Computed values

formula; symmetry; system; method; remark; result
LaRhSiN(100) slab; P4/nmm, tetragonal; 7.9 Å thick; rMGGAC; -; E_vac − EF 3.0 eV
tantalum hemicarbide(10-11) slab; P-31m, trigonal; 10.1 Å thick; HSE06; -; E_vac − EF 3.2 eV
SnPbTi2O6; I4mm, tetragonal; -; mBJ; -; "hole eff. mass (directional harmonic avg.) 0.885 m₀; optical transition energy (median) 6.913 eV"
Ti6PdAu; Pm-3, cubic; neutral Pd monovacancy, 32-site supercell; r2SCAN; -; "average outward displacement of the defect's nearest neighbors 0.049 Å; maximum host-atom displacement Δr_max 0.053 Å"
potassium hexachlorocadmate; R-3c, rhombohedral; -; r2SCAN; -; "theoretical widest band gap in the vicinity of the Fermi level 4.755 eV; theoretical ε(lowest unoccupied) − ε(highest occupied) 4.755 eV"
Zr5Zn; P4/mmm; -; r2SCAN+rVV10+SOC; doubtful: it includes the strain energy of another functional's geometry; E_f -0.1 eV/atom
CrPd6Zn; Pmmm; Au substituting for Pd (next to 2 Cr, 8 Pd and 2 Zn), 1 in 24; optB88-vdW; doubtful: it includes the strain energy of another functional's geometry; substitution energy E_sub 0.1 eV
TaW3Mo2N6; Cm, monoclinic; neutral Ta antisite on the W site (site 3 of 3), 36-site supercell; HSE06; -; N(E) within ~0.4 eV of EF 0.387 states/eV per atom
Nb2B3; Cmcm; Zr substituting for Nb (7-fold site), 12.5% Zr; r2SCAN; -; "cell length a 3.332 Å; length of lattice vector b 19.63 Å; lattice parameter c 3.136 Å; ⟨dNN⟩ (dopant site, 7-fold coordination) 2.457 Å; lattice volume change on a per-atom basis 1.711 %"
Lu2Ir2O7; Fd-3m; S substituting for O (next to 4 Lu), 1 in 28; r2SCAN; -; substitution energy E_sub 5.5 eV
Ge2Si5C; I-4, tetragonal; -; r2SCAN; -; mean atomic volume 18 Å3/atom
ScSbSe2Te; -; As-for-Te substitution (next to 3 Sb) in a sheet, 1/6 substitution; r2SCAN; doubtful; E_vac − EF 5.3 eV
CaP2N4; Cc, monoclinic; neutral Ca monovacancy, vs. pure elements, 28 atoms/cell; BEEF-vdW; doubtful: it includes the strain energy of another functional's geometry; formation energy E_f 7.1 eV
paramontroseite vanadium dioxide(100) slab; Pnma, orthorhombic; 18.5 Å thick; HSE06; -; magnetic moment 0.3 μB per atom
Ag12Zn3Al; P4/mmm, tetragonal; neutral interstitial C atom, 32-site supercell; r2SCAN+D4; -; N(E) within ~0.4 eV of EF 0.260 states/eV per atom
CrRh; P4/mmm; (110) surface, 7.4 Å film; PBEsol; doubtful; "N(E) within ~0.2 eV of EF 1.476 states/eV per atom; spin polarization near the Fermi level 2.73 %; largest single-site spin moment (m_max) 2.460 μ_B"